Simulation summary

| Crystal | Space group | Theory | Average volume per atom [Å^3/atom] |
|---|---|---|---|
| Be<sub>3</sub>La<sub>2</sub>As<sub>4</sub> | P-6m2 | DFT-PBEsol | 23.6 |
| Ga<sub>3</sub>AsSb<sub>2</sub> | P3m1 | CHGNet 0.3.0 (machine-learned potential) | 27.7 |
| HgZnSe2 | P63mc | PET-MAD-S 1.6 (machine-learned potential) | 26.1 |
| zincblende Si<sub>0.5</sub>Ge<sub>0.5</sub> | - | DFT-PBE | 22.1 |